DFT-PBEsol gives Li₅PTe [P4/mmm] a V/N of 16.7 Å³ per atom.